Formula, Symmetry, System, Method, Result
HgCuTeBr, Pmma, -, "an independent-particle absorption spectrum (r2SCAN, shifted to HSE06's gap)", theoretical height of the onset of absorption above the band gap 0.27 eV; birefringence at 589 nm 0.664; refractive index at 589 nm 2.98
Ta2YO5N, Pc, "gap: HSE06, wavelength: 589, thickness: 500", "an independent-particle absorption spectrum (r2SCAN, shifted to HSE06's gap)", theoretical height of the onset of absorption above the band gap 0.03 eV; refractive index at 589 nm 2.32; birefringence at 589 nm 0.012